When beryllium substituting for silicon complexed with magnesium substituting for silicon in 4H-carborundum (No. 186) (4H polytype, charge -1, spin 1/2, on the hexagonal site of Si and the hexagonal site of Si, about C1 symmetry, nucleus: C with 3 Si at 1.85 to 1.87 Å and 1 Mg at 2.17 Å, with the most spin) is calculated with DD-PBE0 on HSE06 geometries (remark: may be spin-contaminated), the A<sub>iso</sub>(¹³C) is 37.5 MHz, the ¹³C anisotropic hyperfine parameter b (A∥ = a + 2b) is 45.6 MHz and the site spin magnetisation (Voronoi-cell integration) is 0.475 electrons.

When substitutional selenium in diamond (carbon) (charge +1, spin 1/2, about Cs symmetry, nucleus: C with 4 C at 1.54 to 1.57 Å, 2.93 Å from the atom with the most spin) is calculated with DD-PBE0 on HSE06 geometries, the A<sub>iso</sub>(¹³C) is 35.8 MHz, the ¹³C anisotropic hyperfine parameter b (A∥ = a + 2b) is 0.97 MHz and the site spin magnetisation (Voronoi-cell integration) is 0.012 electrons.